Simulation summary

formula	symmetry	functional	volume [Å³ per atom]
Mg6AgAu5	Cmmm	r2SCAN	17.6